Simulation summary

According to rev-vdW-DF2//r2SCAN+rVV10, the reaction O-H* + Ru(acac)2(CO)2 → O-Ru(acac)(CO)2* + Hacac (Ru(acac)2(CO)2 = bis(acetylacetonato)dicarbonylruthenium) at a full inhibitor layer of acetic acid (bound by AcOH + OH* → C2H3O2* + H2O; 0.7 per nm²) on methylated amorphous SiO2 with 2.8 Si-CH3/nm² and 1.4 OH/nm² (model of SiOCH) (1.45 nm² supercell) (remark: not checked against measurements; one patch of a glass that a learned potential made; the slab may have a lower form) has a reaction energy (from the separated reactants to the adsorbed products) of 0.65 eV and a reaction energy (from the separated reactants to the separated products) of 1.47 eV.
At the r2SCAN+rVV10 level, the reaction [C2H6N]* + MoO2Cl2 → Cl* + [C2H6N]MoO2Cl at a full inhibitor layer of (dimethylamino)trimethylsilane (bound by SiMe3(NMe2) + F* → C2H6N* + SiC3H9F; 2.5 per nm²), less one molecule per cell, on F-terminated amorphous HfO2 (6.7 F nm⁻²) (1.19 nm² supercell) (remark: not checked against measurements; one patch of a glass that a learned potential made; other bonds change too; the slab has a lower form) shows a reaction energy (from the separated reactants to the adsorbed products) of -2.28 eV and a reaction energy (from the separated reactants to the separated products) of -0.84 eV.
At the RPBE//r2SCAN+rVV10 level, the reaction Y(MeCp)3 → Y(MeCp)2* + MeCp* (Y(MeCp)3 = tris(methylcyclopentadienyl)yttrium) on bare (100) face of TiN (1.16 nm² supercell) (remark: not checked against measurements; the path was followed in a higher electronic state) shows a reaction energy (from the separated reactants to the adsorbed products) of 1.70 eV.
According to RPBE//r2SCAN+rVV10, the reaction C4H7O2* + H2O → nPrCOOH + OH* at a full inhibitor layer of butanoic acid (bound by nPrCOOH → C4H7O2* + ½ H2; 6.1 per nm²) on clean Cu(111) surface (1.48 nm² supercell) (remark: r2SCAN+rVV10 missed its lab check on layers' densities and losses) has a reaction energy (from the separated reactants to the adsorbed products) of -0.26 eV, a reaction energy (from the separated reactants to the separated products) of -0.97 eV, a reaction energy (from the separated reactants to the separated products, with the surface annealed) of -1.77 eV and a desorption energy of the gaseous product of -0.71 eV.